Task: estimate the r2SCAN result for a-Se59As41 (remark: a learned potential made the glass).
Answer: static dielectric constant 11.867

Q: What does r2SCAN give for amorphous Al47P28Si25 oxide (remark: a learned potential made the glass)?
A: The static dielectric constant is 4.717.

Q: What does r2SCAN give for amorphous Zr61Ti39 oxide (remark: a learned potential made the glass)?
A: The static dielectric constant is 25.044.

Q: What does r2SCAN give for a-Se40Sb29Ge21In10 (remark: a learned potential made the glass)?
A: The static dielectric constant is 28.676.